Calculated properties

Rb2TeO4 (I4/mmm) by DFT (PBEsol) => lowest Γ-point phonon frequency excluding acoustic modes (imaginary reported as negative) 95.18 1/cm, mean high-frequency relative permittivity 3.798, average lattice thermal conductivity at 300 K 3.606 W m⁻¹ K⁻¹, lattice thermal conductivity perpendicular to the c axis at 300 K 4.756 W m⁻¹ K⁻¹, orientation-averaged phonon thermal conductivity at 300 K for isotopically pure material 3.621 W m⁻¹ K⁻¹, direction-averaged n(0) 1.949
LiIrS2 (P3m1) by DFT (r2SCAN) => electron effective mass m* 0.51 mₑ
ScBrCl2 (P1, #1) by evGW@r²SCAN => calculated energy gap 7.34 eV
Mg2ZnSi (Amm2, #38) by DFT (PBEsol) => lowest Γ-point phonon frequency excluding acoustic modes (imaginary reported as negative) 142.0 1/cm, EPC constant λ 0.313, electron MFP at 300 K 15.99 nm
Sc2TiInO (P4/mmm) by TM => cell volume per atom 16.5 Å3/atom
Ir3Si (I4/mcm, #140) by PET-OMAD-S (machine-learned potential) => bulk modulus K 305 GPa
MgAl2SnAs4 (I-42m, #121) by PBE0 => cell volume per atom 25.1 Å3/atom
ZnSiPSb (Cc, #9), +1.5% biaxial strain in the (001) plane by hybrid DFT (HSE06) => calculated direct band gap 1.311 eV
InO (I4/mmm, #139) by DFT (r2SCAN) => lattice parameter a 3.923 Å, unit cell dimension c 9.514 Å, density 5.935 g/cm3, average nearest-neighbor distance 2.198 Å, minimum first-shell distance around In 2.198 Å, largest In–ligand distance in the first coordination shell 2.198 Å
CaYSn2 (Amm2) by DFT (r2SCAN) => EPC constant λ 0.514, electron MFP at 300 K 4.846 nm
ordered TiTa0.5Nb0.5Cu4 (C2/m, #12), +1% biaxial strain in the (010) plane by hybrid DFT (HSE06) => average DOS within approximately ±0.4 eV of the Fermi level 0.329 states/eV per atom, strain energy 2.745 meV atom⁻¹, mean in-plane stress (negative in compression) 3.224 GPa
CuAlW2O8 (C2/c, #15) by PET-MAD-S 1.6 (machine-learned potential) => cell volume per atom 10.4 Å3/atom